| Formula | Space group | Method | Result |
|---|---|---|---|
| Ca2Ag6Ga3 | P-62m | DFT-r2SCAN | Ca 3d partial density of states at the Fermi level per eV per Ca atom 0.42; Ag 4d partial density of states at the Fermi level per eV per Ag atom 0.058; Ga 4s partial density of states at the Fermi level per eV per Ga atom 0.059; Ga 4p partial density of states at the Fermi level per eV per Ga atom 0.69 |
| Sc3Sn7 | Cmmm | DFT-r2SCAN | Sc 3d partial density of states at the Fermi level per eV per Sc atom 0.52; Sn 5s partial density of states at the Fermi level per eV per Sn atom 0.056; Sn 5p partial density of states at the Fermi level per eV per Sn atom 0.23 |
| Pd7SbP2 | I4/mmm | DFT-r2SCAN | Pd 4d partial density of states at the Fermi level per eV per Pd atom 0.37; Sb 5s partial density of states at the Fermi level per eV per Sb atom 0.13; Sb 5p partial density of states at the Fermi level per eV per Sb atom 0.50; P 3p partial density of states at the Fermi level per eV per P atom 0.51 |
| ScMgPdAl | F-43m | DFT-r2SCAN | Sc 3d partial density of states at the Fermi level per eV per Sc atom 0.53; Pd 4d partial density of states at the Fermi level per eV per Pd atom 0.089; Al 3p partial density of states at the Fermi level per eV per Al atom 0.13 |
| V8GaC4 | C2/m | DFT-r2SCAN | V 3d partial density of states at the Fermi level per eV per V atom 1.04; Ga 4s partial density of states at the Fermi level per eV per Ga atom 0.009; Ga 4p partial density of states at the Fermi level per eV per Ga atom 0.12; C 2p partial density of states at the Fermi level per eV per C atom 0.053 |
| Y2CoGa4Ge2 | I4/mmm | DFT-r2SCAN | Y 4d partial density of states at the Fermi level per eV per Y atom 0.35; Co 3d partial density of states at the Fermi level per eV per Co atom 0.34; Ga 4s partial density of states at the Fermi level per eV per Ga atom 0.032; Ga 4p partial density of states at the Fermi level per eV per Ga atom 0.089; Ge 4s partial density of states at the Fermi level per eV per Ge atom 0.007; Ge 4p partial density of states at the Fermi level per eV per Ge atom 0.19 |
| FeCoRhGa | F-43m | DFT-r2SCAN | Fe 3d partial density of states at the Fermi level per eV per Fe atom 0.052; Co 3d partial density of states at the Fermi level per eV per Co atom 0.12; Rh 4d partial density of states at the Fermi level per eV per Rh atom 0.23; Ga 4s partial density of states at the Fermi level per eV per Ga atom 0.027; Ga 4p partial density of states at the Fermi level per eV per Ga atom 0.21 |
| La5PdAg4 | P4/mmm | DFT-r2SCAN | La 5d partial density of states at the Fermi level per eV per La atom 1.17; La 4f partial density of states at the Fermi level per eV per La atom 0.13; Pd 4d partial density of states at the Fermi level per eV per Pd atom 0.22; Ag 4d partial density of states at the Fermi level per eV per Ag atom 0.076 |